First-principles data

When a 4-layer stack of H-MoTe2 in AbA BcB AbA BcB stacking (sites lettered from the bottom, anions in capitals) is calculated with r²SCAN+rVV10 (remark: not checked against measurements), the layer 1 character of the conduction-band minimum (bottom layer = 1) is 15 %, the layer 2 character of the conduction-band minimum (bottom layer = 1) is 30 %, the layer 3 character of the conduction-band minimum (bottom layer = 1) is 42 % and the layer 4 character of the conduction-band minimum (bottom layer = 1) is 13 %. When a 4-layer stack of BN in Ab Bc Ca Ab stacking (sites lettered from the bottom, anions in capitals) is calculated with r²SCAN+rVV10 (remark: not checked against measurements), the layer 1 character of the conduction-band minimum (bottom layer = 1) is 5 %, the layer 2 character of the conduction-band minimum (bottom layer = 1) is 22 %, the layer 3 character of the conduction-band minimum (bottom layer = 1) is 42 % and the layer 4 character of the conduction-band minimum (bottom layer = 1) is 31 %.